Computed values

rhombohedral Cd5SeTe4 (R3m) was studied in Stillinger-Weber (force field), where its lowest zone-center optical phonon frequency (negative if imaginary) equals 31.01 cm-1.